First-principles data

Q: What does HISS give for Ga-on-Si substitutional defect near the amorphous SiO2/amorphous InGaZnO4 heterointerface (distance to interface 2 = 1.0 Å, in a-SiO2, O coordination number 4) (remark: one site in one model; shallow levels aren't counted)?
A: The stable charge with the Fermi level at the VBM of amorphous InGaZnO4 is 1 e and the stable charge with the Fermi level at the CBM of amorphous InGaZnO4 is -1 e.

Task: estimate the HISS result for N-on-O substitutional defect near the amorphous Al2O3/amorphous InGaZnO4 heterointerface (d_int = 6.5 Å (in a-InGaZnO4, from interface #1)) (remark: one site in one model; shallow levels aren't counted; includes a wider rearrangement of the stack; a more oxidized form may be more stable; its depth differs with its charge).
Answer: stable charge with the Fermi level at the VBM of amorphous InGaZnO4 5 e